Computed values

HfO2(001) (monoclinic, clean surface), surface Hf atom (bonded to 5 O, and to Cl of the adsorbate; 0.9 Å below the adsorbate-free surface's top heavy atom; one of 2 alike) beside intact adsorbed SiCl4, surface coverage 0.95 nm⁻² by r2SCAN on r2SCAN+rVV10 geometries (remark: the surface is metastable, as it has a lower form; at best metastable, as a reacted form is lower) => net Bader charge of the hafnium atom in the ground state 2.59 e, net Bader charge of the core-ionized hafnium atom, core-hole charge included 2.70 e, full span of initial-state Hf 4f7/2 XPS shifts within the set of like atoms (highest − lowest) 0.08 eV